First-principles data

model 3 of the (Si2O)≡Si• dangling bond near the Si(001)/SiO2 interface (0.7 Å into the Si from interface 2, total charge 0, reaction: Si• + H2O → Si-OH + H) was studied in r2SCAN (remark: one path at one site in one model; the bonds that change differ from those named; the released atom ends up bonded, not free; only one step of a longer route, starting from an intermediate; only H's modes are counted; not checked against measurements), where its zero-point energy of the transition state minus that of the reactant state, with hydrogen equals -0.174 eV, its ZPE(TS) − ZPE(initial state), D isotope equals -0.123 eV, its zero-point energy correction to the reverse barrier for hydrogen equals -0.080 eV, its zero-point vibrational energy correction to the reverse activation barrier, deuterium isotope equals -0.057 eV, its ZPE(final state) − ZPE(initial state), H isotope equals -0.095 eV and its ΔZPE of reaction for D equals -0.067 eV. near-interface V_O, SiO2 on Si-strained Si0.75Ge0.25(001) (2.0 Å into the amorphous SiO2 from interface 1, total charge 0, reaction: Si-Si + HCl → Si-Cl + H-Si) was studied in r2SCAN (remark: one path at one site in one model; may include a change elsewhere in the stack; only H's modes are counted; not checked against measurements), where its zero-point energy of the transition state minus that of the reactant state, with hydrogen equals -0.084 eV, its ZPE(TS) − ZPE(initial state), D isotope equals -0.059 eV, its zero-point energy correction to the reverse barrier for hydrogen equals -0.108 eV, its zero-point vibrational energy correction to the reverse activation barrier, deuterium isotope equals -0.077 eV, its ZPE(final state) − ZPE(initial state), H isotope equals 0.025 eV and its ΔZPE of reaction for D equals 0.017 eV. a regular Si-N bond near the interface of nitrided SiO2 on the polar faces of 4H-SiC (1.6 Å into the amorphous SiO2 from interface 1, the Si face, (0001), of 4H-SiC against nitrided SiO2, total charge 0, reaction: Si-N + H2O → Si-OH + H-N) was studied in r2SCAN (remark: one path at one site in one model; may include a change elsewhere in the stack; only H's modes are counted; not checked against measurements), where its zero-point energy of the transition state minus that of the reactant state, with hydrogen equals -0.133 eV, its ZPE(TS) − ZPE(initial state), D isotope equals -0.094 eV, its zero-point energy correction to the reverse barrier for hydrogen equals -0.123 eV, its zero-point vibrational energy correction to the reverse activation barrier, deuterium isotope equals -0.087 eV, its ZPE(final state) − ZPE(initial state), H isotope equals -0.010 eV and its ΔZPE of reaction for D equals -0.007 eV. the reaction Ru(Me-amd)2(CO)2* + H* → Ru(Me-amd)(CO)2* + HMe-amd* on Ru(0001) precovered with 5.0 H per nm² (1.59 nm² cell, HMe-amd: N,N'-dimethylacetamidine, Me-amd: N,N'-dimethylacetamidinate) was studied in rev-vdW-DF2 (remark: the barrier may be far too high, as the path may not begin at the reactant's lowest pose; the saddle has no imaginary mode on a rigid slab; the search may have missed a lower arrangement of the layer; the barrier may be too low, as DFT didn't follow the whole path; DFT didn't follow the whole path), where its zero-point energy correction to the forward activation energy equals -0.04 eV.